First-principles data

Crystal  Symmetry  Case  Method  Remark  Result
cyclopentadiene adsorbed on Al-terminated NiAl(100)  -  -  rev-vdW-DF2  -  change in zero-point vibrational energy (ZPVE) upon adsorption 0 eV; net atoms-in-molecules (AIM) charge of the adsorbate -2.53 e; ΔΦ upon adsorption (1 adsorbate per 1.0 nm²) 0.10 eV; highest-frequency harmonic mode of the adsorbate 2944 cm^-1
Ga_Si near the SiO2/Al0.25Ga0.75N polar-face interfaces  -  6.0 Å into the amorphous SiO2 from interface 1, the metal face, (0001), of Al0.25Ga0.75N against SiO2, at a site bonded to 4 O, Fermi level at the VBM of Al0.25Ga0.75N, against α-Ga and Si  r2SCAN  one site in one model; includes a wider rearrangement of the stack; not checked against measurements  formation energy of the -1 charge state 5.87 eV
surface-hydroxylated m-HfO2(-111) (2.3 OH_t and 2.3 OH_br per nm²)  -  Ru atom (in a molecule with no bond to the surface; bonded to 10 C) of intact adsorbed Ru(EtCp)2, adsorbate coverage of 0.76 per nm²  HSE06 ΔSCF on r²SCAN+rVV10 geometries  its lab check passed, but had no case like this; its calibration, in a metal, may not carry over; less sure for a transition metal in a compound  Ru 3d5/2 core-level binding energy (CLBE, from the surface's pre-adsorption vacuum level, aligned to one measured peak) 285.20 eV
gaseous MnCp(CO)2(CNMe)  -  name: dicarbonyl(cyclopentadienyl)(methyl isocyanide)manganese  B2GP-PLYP-D3(BJ)//ωB97X-D3(BJ)  not checked against measurements; spin-contaminated; the ion is at best metastable; a dipole-bound anion wouldn't show in this basis  adiabatic electron affinity (AEA) -0.58 eV
wurtzite AlN  P63mc  Ti on Al's site, charge -1, spin 1, about C3v symmetry, nucleus: Al with 4 N at 1.85 to 1.92 Å, 2.93 Å from the atom with the most spin, mean of 3 alike  r²SCAN on HSE06 geometries  the isotropic part lacks core polarization  ²⁷Al Fermi contact coupling A_iso 7.90 MHz; b(²⁷Al) = (A_∥ − A_iso)/2 0.34 MHz
Nb-substituted perovskite KTaO3 (1 Nb on Ta sites per 8 formula units)  -  fully optimized at 0 GPa  PBEsol  not checked against measurements  formation energy relative to 0.875 perovskite KTaO3 + 0.125 perovskite KNbO3 3.4 meV per formula unit
amorphous indium-gallium oxide (1:2 In:Ga)  -  Ga atom (bonded to 5 O; 3.49 Å from the defect) at an O vacancy (charge +2; the missing O was bonded to 1 In and 2 Ga; nearest metals Ga at 2.1 Å, Ga at 2.4 Å, Ga at 2.8 Å, In at 3.2 Å and Ga at 3.4 Å)  HSE06 on r²SCAN geometries  such values missed their lab check; a learned potential made the glass; includes a lasting rearrangement of the glass  quadrupole interaction constant C_Q of the ⁷¹Ga nucleus 20.3 MHz
(101) surface of α-cristobalite SiO2 with 4.9 Q³ silanols/nm²  -  band of the O-H stretch of weakly hydrogen-bonded OH bonded to Si (the lower in wavenumber of 2 such; one mode per cell) at the reacting site after the step La-O-H* + HfCl4 → La-O-HfCl3* + HCl (earlier: LaCp3 binds at O-H and loses Cp as CpH, then H2O replaces the grafted group's Cp with OH, releasing CpH (twice)), supercell cross-section 1.6 nm²  r²SCAN+rVV10  such values missed their lab check in r2SCAN+rVV10; the product may have lower forms; rough for a hydrogen-bonded group  anharmonic vibrational frequency in the Morse approximation 3489 cm^-1
InSb(110) clean surface  -  reaction P2(g) → P2* (adsorption of a growth species), periodic surface cell, 1.80 nm²  RPBE//r²SCAN+rVV10  not checked against measurements  E_ads (negative for exothermic adsorption) -0.29 eV
unsupported (210) thin film of brookite-phase TiO2 with 4 cation layers  -  indexed in a 9.2 × 5.4 × 5.1 Å basis, double-sided H2O adsorption, 4 per side per 73 Å² cell  one-shot HSE06 on r²SCAN+rVV10 orbitals and geometries  not checked against measurements; sensitive to the arrangement of H; the k-mesh can miss a band edge  E_vac − E_VBM at the surface with the higher E_vac 8.08 eV; depth of the valence band maximum below the lower of the two surface vacuum levels 7.70 eV
clean Ge(001)-2×1  -  reaction BH3(g) → BH2* + H* (dissociative adsorption; BH2 goes to the Ge atom and H to the Sn atom) at neighbouring atoms of two dimers in one row (bare Ge and bare Sn), 2.56 nm² cell  transition-state theory on HSE06-D3(BJ)//r²SCAN+rVV10  r2SCAN+rVV10 missed its lab check on barriers  log10[k(300 °C)/s⁻¹], starting from the adsorbed state 5.3; log10[k(400 °C)/s⁻¹], starting from the adsorbed state 6.5; log10[k(500 °C)/s⁻¹], starting from the adsorbed state 7.4
ZB indium(III) phosphide  -  substitutional Be impurity at the In site neighboring a substitutional S impurity at the P site, charge 0, C3v symmetry, local vibrational mode: the highest of 6, 2-fold degenerate  PBEsol at r²SCAN's lattice  -  harmonic frequency calculated in the 64-atom host supercell with one k-point 470 cm^-1